BaTiAs2O8 in P-3; TASK; median energy of optical transitions: 9.787 eV
Hf2PtS6 in P-3m1; rev-vdW-DF2; elastic constant C$_{33}$: 37.38 GPa; elastic constant C$_{44}$: 14.46 GPa; Voigt-Reuss-Hill Poisson ratio ν$_{VRH}$: 0.214; direction-averaged hole mass m$_h$ (harmonic mean): 0.908 m_e
U-Ir-Ga compound UIrGa$_5$ in P4/mmm, [100] axis strained uniaxially by +1.5%; LDA; density of states N(E) averaged over approximately E$_F$ ± 0.2 eV: 0.631 states/eV per atom
HfZrTi2N4 in R3m, at 3 GPa; OFR2; computed E$_{gap}$: 0.00 eV
calcium nickel palladium oxide (Ca$_2$NiPdO$_6$) in R$\bar{3}$, R$\bar{3}$ chemical order, 100% hetero-pairs; HSE; formation enthalpy: -1.54 eV atom⁻¹
lead cadmium tin sulfide (Pb$_2$Cd$_2$SnS$_5$) in I4mm, -1% biaxial strain parallel to (110); GAM; strain energy per atom: 1.729 meV per atom; mean in-plane stress (negative in compression): -0.863 GPa
MnP-type ruthenium monophosphide, 8 GPa; r²SCAN; R(589 nm): 45.58 %; optical constant n at 589 nm: 4.074; k at 589 nm: 2.049; optical constant n at 193 nm: 2.701; k at 193 nm: 2.503
Zr4NiSi4 in C2/m; SCAN; density of states N(E) averaged over approximately E$_F$ ± 0.2 eV: 0.530 states/eV per atom